According to LDA, Al2NP (Pmc21, orthorhombic) (remark: doubtful: it includes the strain energy of another functional's geometry) has an enthalpy of formation of -0.98 eV/atom.
At the HSE level, P at the O position (P_O) (4-fold site) in perovskite ZnGeO3 (Pnma, orthorhombic) (1 in 24) shows an energy of substitution of 6.72 eV.